Q: What does DD-r²SCAN give for a native Ga interstitial in monoclinic gallium oxide (total magnetization (μB): 0 for q = +3, 1 for q = +2) (remark: one charge is never the lowest (negative U); the host also self-traps holes; such barriers missed their lab check, and real ones can be far lower)?
A: The classical capture barrier from the configuration-coordinate curves (hole capture at charge +2) is 1.38 eV.